First-principles data

DFT (LDA) run on β′-Ni₂TiAl finished: formation energy = -0.7 eV/atom
RPBE run on Cs₃As (#185) finished: formation energy = -0.2 eV/atom